Simulation summary

Crystal & Case & Theory & Remark & Result \\
\hline
gas-phase reaction Si(CH3)3(NHSi(CH3)3) + SiH(OSiH3)3 → Si(CH3)3(Si(OSiH3)3) + Si(CH3)3(NH2) & second reactant: a molecular model of a hydride; surface modeled: silica & transition-state theory with Eckart tunneling on r²SCAN-D4//ωB97X-D3(BJ) & not checked against measurements & log10 of the bimolecular rate constant in cm³/(molecule·s) at 100 °C (high-pressure limit) -47.3; log10 of the bimolecular rate constant in cm³/(molecule·s) at 200 °C (high-pressure limit) -40.9; log10 of the bimolecular rate constant in cm³/(molecule·s) at 300 °C (high-pressure limit) -36.6; log10 of the bimolecular rate constant in cm³/(molecule·s) at 400 °C (high-pressure limit) -33.7 \\
reaction of Al(CH3)3 with CH3OH to form Al(CH3O)(CH3)2 and CH4 in the gas phase & - & transition-state theory with Eckart tunneling on PW6B95-D3(BJ)//ωB97X-D3(BJ) & the same calculation in ωB97M-V missed its lab check on rates; overstated, as the saddle lies below the reactants & log10 of the bimolecular rate constant in cm³/(molecule·s) at 100 °C (high-pressure limit) -11.9; log10 of the bimolecular rate constant in cm³/(molecule·s) at 200 °C (high-pressure limit) -12.3; log10 of the bimolecular rate constant in cm³/(molecule·s) at 300 °C (high-pressure limit) -12.5; log10 of the bimolecular rate constant in cm³/(molecule·s) at 400 °C (high-pressure limit) -12.6 \\
reaction of MoO2F2 with CH3OH to form MoO2(CH3O)F and HF in the gas phase & - & transition-state theory with Eckart tunneling on PBE0-D3(BJ)//ωB97X-D3(BJ) & the same calculation in ωB97M-V missed its lab check on rates & log10 of the bimolecular rate constant in cm³/(molecule·s) at 100 °C (high-pressure limit) -15.4; log10 of the bimolecular rate constant in cm³/(molecule·s) at 200 °C (high-pressure limit) -15.2; log10 of the bimolecular rate constant in cm³/(molecule·s) at 300 °C (high-pressure limit) -15.0; log10 of the bimolecular rate constant in cm³/(molecule·s) at 400 °C (high-pressure limit) -14.9 \\
gas-phase oxidative addition of NH3 to Rh(CH2CHCH2)(CO) to form RhH(CH2CHCH2)(NH2)(CO) & - & transition-state theory with Eckart tunneling on ωB97M-V//ωB97X-D3(BJ) & this method missed its lab check on rates; may be far slower at low pressure; the pair may be trapped as a complex & log10 of the bimolecular rate constant in cm³/(molecule·s) at 100 °C (high-pressure limit) -18.6; log10 of the bimolecular rate constant in cm³/(molecule·s) at 200 °C (high-pressure limit) -17.6; log10 of the bimolecular rate constant in cm³/(molecule·s) at 300 °C (high-pressure limit) -16.9; log10 of the bimolecular rate constant in cm³/(molecule·s) at 400 °C (high-pressure limit) -16.4 \\
the gas-phase reaction MoH2Cp2 + SiCl(OSiH3)3 → MoH2CpCl + Si(OSiH3)3(cyclo[CHCHCHCHCH]) & second reactant: a molecular model of a chloride; surface modeled: silica & transition-state theory with Eckart tunneling on ωB97M-V//ωB97X-D3(BJ) & not checked against measurements & log10 of the bimolecular rate constant in cm³/(molecule·s) at 100 °C (high-pressure limit) -45.1; log10 of the bimolecular rate constant in cm³/(molecule·s) at 200 °C (high-pressure limit) -39.3; log10 of the bimolecular rate constant in cm³/(molecule·s) at 300 °C (high-pressure limit) -35.5; log10 of the bimolecular rate constant in cm³/(molecule·s) at 400 °C (high-pressure limit) -32.8 \\
the gas-phase ligand exchange WOF4 + Al(CH3)3 → WO(CH3)F3 + Al(CH3)2F & - & transition-state theory with Eckart tunneling on r²SCAN-D4//ωB97X-D3(BJ) & not checked against measurements; overstated, as the saddle lies below the reactants & log10 of the bimolecular rate constant in cm³/(molecule·s) at 100 °C (high-pressure limit) -10.2; log10 of the bimolecular rate constant in cm³/(molecule·s) at 200 °C (high-pressure limit) -11.1; log10 of the bimolecular rate constant in cm³/(molecule·s) at 300 °C (high-pressure limit) -11.8; log10 of the bimolecular rate constant in cm³/(molecule·s) at 400 °C (high-pressure limit) -12.2 \\
gas-phase reaction in which the acetylacetonate complex Ir(acac)(CO)2 oxidatively adds SiH4 to afford IrH(SiH3)(acac)(CO)2 & acac: acetylacetonate & transition-state theory with Eckart tunneling on ωB97M-V//ωB97X-D3(BJ) & this method missed its lab check on rates; may be far slower at low pressure & log10 of the bimolecular rate constant in cm³/(molecule·s) at 100 °C (high-pressure limit) -21.5; log10 of the bimolecular rate constant in cm³/(molecule·s) at 200 °C (high-pressure limit) -19.7; log10 of the bimolecular rate constant in cm³/(molecule·s) at 300 °C (high-pressure limit) -18.5; log10 of the bimolecular rate constant in cm³/(molecule·s) at 400 °C (high-pressure limit) -17.6 \\
gas-phase oxygen transfer RhCp + N2O → RhOCp + N2 & - & transition-state theory with Eckart tunneling on r²SCAN-D4//ωB97X-D3(BJ) & the same calculation in ωB97M-V missed its lab check on rates; needs a change of spin, so may be far slower; overstated, as the saddle lies below the reactants & log10 k (k in cm³ molecule⁻¹ s⁻¹, 100 °C, triplet path, high-pressure limit) -9.4; log10 k (k in cm³ molecule⁻¹ s⁻¹, 200 °C, triplet path, high-pressure limit) -9.4; log10 k (k in cm³ molecule⁻¹ s⁻¹, 300 °C, triplet path, high-pressure limit) -9.3; log10 k (k in cm³ molecule⁻¹ s⁻¹, 400 °C, triplet path, high-pressure limit) -9.3 \\
GeCl4 + CH3 → GeCl3 + CH3Cl (abstraction, gas phase) & - & transition-state theory with Eckart tunneling on PBE0-D3(BJ)//ωB97X-D3(BJ) & - & log10 of the bimolecular rate constant in cm³/(molecule·s) at 100 °C (high-pressure limit) -19.9; log10 of the bimolecular rate constant in cm³/(molecule·s) at 200 °C (high-pressure limit) -18.3; log10 of the bimolecular rate constant in cm³/(molecule·s) at 300 °C (high-pressure limit) -17.3; log10 of the bimolecular rate constant in cm³/(molecule·s) at 400 °C (high-pressure limit) -16.6 \\
gas-phase reaction WF6 + cyclo[CH2SiH2CH2SiH2] → W(CH2SiH2CH2SiH2F)F5 & second reactant: a molecular model of a carbosilane ring of two Si; surface modeled: a low-k organosilicate & transition-state theory with Eckart tunneling on r²SCAN-D4//ωB97X-D3(BJ) & not checked against measurements & log10 of the bimolecular rate constant in cm³/(molecule·s) at 100 °C (high-pressure limit) -35.7; log10 of the bimolecular rate constant in cm³/(molecule·s) at 200 °C (high-pressure limit) -31.3; log10 of the bimolecular rate constant in cm³/(molecule·s) at 300 °C (high-pressure limit) -28.5; log10 of the bimolecular rate constant in cm³/(molecule·s) at 400 °C (high-pressure limit) -26.4 \\
gas-phase oxidative addition Rh(C2H4)Cp + CH4 → RhH(C2H4)(CH3)Cp & - & transition-state theory with Eckart tunneling on r²SCAN-D4//ωB97X-D3(BJ) & the same calculation in ωB97M-V missed its lab check on rates; may be far slower at low pressure & log10 of the bimolecular rate constant in cm³/(molecule·s) at 100 °C (high-pressure limit) -11.3; log10 of the bimolecular rate constant in cm³/(molecule·s) at 200 °C (high-pressure limit) -11.6; log10 of the bimolecular rate constant in cm³/(molecule·s) at 300 °C (high-pressure limit) -11.8; log10 of the bimolecular rate constant in cm³/(molecule·s) at 400 °C (high-pressure limit) -11.9 \\
the gas-phase ligand exchange ZnCl2 + Si2H6 → ZnHCl + SiH3SiH2Cl & - & transition-state theory with Eckart tunneling on ωB97M-V//ωB97X-D3(BJ) & not checked against measurements & log10 of the bimolecular rate constant in cm³/(molecule·s) at 100 °C (high-pressure limit) -26.5; log10 of the bimolecular rate constant in cm³/(molecule·s) at 200 °C (high-pressure limit) -23.7; log10 of the bimolecular rate constant in cm³/(molecule·s) at 300 °C (high-pressure limit) -21.9; log10 of the bimolecular rate constant in cm³/(molecule·s) at 400 °C (high-pressure limit) -20.6 \\
the gas-phase ligand exchange IrF6 + SiH3N(CH3)2 → Ir(N(CH3)2)F5 + SiH3F & - & transition-state theory with Eckart tunneling on PBE0-D3(BJ)//ωB97X-D3(BJ) & not checked against measurements; in ωB97M-V at 300 °C it's limited by collisions, so only an upper bound; needs a change of spin, so may be far slower; overstated, as the saddle lies below the reactants; strong spin-orbit coupling is left out & base-10 logarithm of the bimolecular rate constant in cm³/(molecule·s) at 100 °C for the quartet pathway in the high-pressure limit -9.9; base-10 logarithm of the bimolecular rate constant in cm³/(molecule·s) at 200 °C for the quartet pathway in the high-pressure limit -10.5; base-10 logarithm of the bimolecular rate constant in cm³/(molecule·s) at 300 °C for the quartet pathway in the high-pressure limit -10.9; base-10 logarithm of the bimolecular rate constant in cm³/(molecule·s) at 400 °C for the quartet pathway in the high-pressure limit -11.2 \\
the gas-phase abstraction Ru(cymene)(chd) + H → Ru(cyclo[C(C(CH3)2)CHCHC(CH3)CHCH])(chd) + H2 & chd: 1,3-cyclohexadiene, cymene: p-cymene & transition-state theory with Eckart tunneling on PBE0-D3(BJ)//ωB97X-D3(BJ) & not checked against measurements & log10 of the bimolecular rate constant in cm³/(molecule·s) at 100 °C (high-pressure limit) -11.6; log10 of the bimolecular rate constant in cm³/(molecule·s) at 200 °C (high-pressure limit) -11.4; log10 of the bimolecular rate constant in cm³/(molecule·s) at 300 °C (high-pressure limit) -11.2; log10 of the bimolecular rate constant in cm³/(molecule·s) at 400 °C (high-pressure limit) -11.1 \\
the gas-phase oxidative addition Rh(acac) + SiH2Cl2 → Rh(SiH2Cl)(acac)Cl & acac: acetylacetonate & transition-state theory with Eckart tunneling on PW6B95-D3(BJ)//ωB97X-D3(BJ) & the same calculation in ωB97M-V missed its lab check on rates; in ωB97M-V at 300 °C it's limited by collisions, so only an upper bound; a ground state's spin is unsure; needs a change of spin, so may be far slower; overstated, as the saddle lies below the reactants; may be far slower at low pressure & common logarithm of the limiting high-pressure second-order rate constant in cm³/(molecule·s) at 100 °C via the singlet pathway -9.6; common logarithm of the limiting high-pressure second-order rate constant in cm³/(molecule·s) at 200 °C via the singlet pathway -9.5; common logarithm of the limiting high-pressure second-order rate constant in cm³/(molecule·s) at 300 °C via the singlet pathway -9.5; common logarithm of the limiting high-pressure second-order rate constant in cm³/(molecule·s) at 400 °C via the singlet pathway -9.4 \\
gas-phase silylation reaction TiCl4 + Si2Cl6 → Ti(SiCl3)Cl3 + SiCl4 & - & transition-state theory with Eckart tunneling on PW6B95-D3(BJ)//ωB97X-D3(BJ) & not checked against measurements & log10 of the bimolecular rate constant in cm³/(molecule·s) at 100 °C (high-pressure limit) -43.2; log10 of the bimolecular rate constant in cm³/(molecule·s) at 200 °C (high-pressure limit) -37.3; log10 of the bimolecular rate constant in cm³/(molecule·s) at 300 °C (high-pressure limit) -33.4; log10 of the bimolecular rate constant in cm³/(molecule·s) at 400 °C (high-pressure limit) -30.7 \\
reaction of AlF3 with HI to form AlF2I and HF in the gas phase & - & transition-state theory with Eckart tunneling on ωB97M-V//ωB97X-D3(BJ) & this method missed its lab check on rates; overstated, as the saddle lies below the reactants & log10 of the bimolecular rate constant in cm³/(molecule·s) at 100 °C (high-pressure limit) -14.1; log10 of the bimolecular rate constant in cm³/(molecule·s) at 200 °C (high-pressure limit) -13.1; log10 of the bimolecular rate constant in cm³/(molecule·s) at 300 °C (high-pressure limit) -12.7; log10 of the bimolecular rate constant in cm³/(molecule·s) at 400 °C (high-pressure limit) -12.6 \\
gas-phase reaction MoO2Br2 + Si(OH)(OSiH3)3 → MoO2(OSi(OSiH3)3)Br + HBr & second reactant: a molecular model of a lone silanol; surface modeled: silica & transition-state theory with Eckart tunneling on r²SCAN-D4//ωB97X-D3(BJ) & not checked against measurements & log10 of the bimolecular rate constant in cm³/(molecule·s) at 100 °C (high-pressure limit) -21.2; log10 of the bimolecular rate constant in cm³/(molecule·s) at 200 °C (high-pressure limit) -20.4; log10 of the bimolecular rate constant in cm³/(molecule·s) at 300 °C (high-pressure limit) -19.8; log10 of the bimolecular rate constant in cm³/(molecule·s) at 400 °C (high-pressure limit) -19.4 \\
gas-phase ligand exchange between SiCl4 and AlH3 to form SiHCl3 and AlH2Cl & - & transition-state theory with Eckart tunneling on CCSD(T)//ωB97X-D3(BJ) & not checked against measurements & log10 of the bimolecular rate constant in cm³/(molecule·s) at 100 °C (high-pressure limit) -15.4; log10 of the bimolecular rate constant in cm³/(molecule·s) at 200 °C (high-pressure limit) -15.0; log10 of the bimolecular rate constant in cm³/(molecule·s) at 300 °C (high-pressure limit) -14.7; log10 of the bimolecular rate constant in cm³/(molecule·s) at 400 °C (high-pressure limit) -14.4 \\
gas-phase protolysis Al(CH3CH(CH3)O)(CH3)2 + HCOOH → Al(CH3CH(CH3)O)(HCOO)(CH3) + CH4 & - & transition-state theory with Eckart tunneling on PW6B95-D3(BJ)//ωB97X-D3(BJ) & the same calculation in ωB97M-V missed its lab check on rates; overstated, as the saddle lies below the reactants & log10 of the bimolecular rate constant in cm³/(molecule·s) at 100 °C (high-pressure limit) -9.4; log10 of the bimolecular rate constant in cm³/(molecule·s) at 200 °C (high-pressure limit) -9.8; log10 of the bimolecular rate constant in cm³/(molecule·s) at 300 °C (high-pressure limit) -10.7; log10 of the bimolecular rate constant in cm³/(molecule·s) at 400 °C (high-pressure limit) -11.4 \\
reaction of ZnCl2 with HI to form ZnClI and HCl in the gas phase & - & transition-state theory with Eckart tunneling on PBE0-D3(BJ)//ωB97X-D3(BJ) & the same calculation in ωB97M-V missed its lab check on rates & log10 of the bimolecular rate constant in cm³/(molecule·s) at 100 °C (high-pressure limit) -10.6; log10 of the bimolecular rate constant in cm³/(molecule·s) at 200 °C (high-pressure limit) -10.9; log10 of the bimolecular rate constant in cm³/(molecule·s) at 300 °C (high-pressure limit) -11.0; log10 of the bimolecular rate constant in cm³/(molecule·s) at 400 °C (high-pressure limit) -11.1 \\
the gas-phase reaction MoO2Br2 + Si(OH)2(OSiH3)2 → MoO(OSi(OH)(OSiH3)2)(OH)Br2 & second reactant: a molecular model of a geminal silanol; surface modeled: silica & transition-state theory with Eckart tunneling on PW6B95-D3(BJ)//ωB97X-D3(BJ) & not checked against measurements & log10 of the bimolecular rate constant in cm³/(molecule·s) at 100 °C (high-pressure limit) -24.2; log10 of the bimolecular rate constant in cm³/(molecule·s) at 200 °C (high-pressure limit) -22.9; log10 of the bimolecular rate constant in cm³/(molecule·s) at 300 °C (high-pressure limit) -22.0; log10 of the bimolecular rate constant in cm³/(molecule·s) at 400 °C (high-pressure limit) -21.3 \\
gas-phase ligand exchange Pt(MeCp)(CH3)3 + SiH2I2 → Pt(MeCp)(CH3)2I + SiH2ICH3 & - & transition-state theory with Eckart tunneling on PW6B95-D3(BJ)//ωB97X-D3(BJ) & not checked against measurements; part of the path wasn't followed, so the barrier may be higher & log10 of the bimolecular rate constant in cm³/(molecule·s) at 100 °C (high-pressure limit) -35.1; log10 of the bimolecular rate constant in cm³/(molecule·s) at 200 °C (high-pressure limit) -31.2; log10 of the bimolecular rate constant in cm³/(molecule·s) at 300 °C (high-pressure limit) -28.7; log10 of the bimolecular rate constant in cm³/(molecule·s) at 400 °C (high-pressure limit) -26.9 \\
gas-phase ligand exchange Pt(MeCp)(CH3)3 + AlI3 → Pt(MeCp)(CH3)2I + Al(CH3)I2 & - & transition-state theory with Eckart tunneling on r²SCAN-D4//ωB97X-D3(BJ) & not checked against measurements & log10 of the bimolecular rate constant in cm³/(molecule·s) at 100 °C (high-pressure limit) -24.5; log10 of the bimolecular rate constant in cm³/(molecule·s) at 200 °C (high-pressure limit) -22.9; log10 of the bimolecular rate constant in cm³/(molecule·s) at 300 °C (high-pressure limit) -21.8; log10 of the bimolecular rate constant in cm³/(molecule·s) at 400 °C (high-pressure limit) -21.0 \\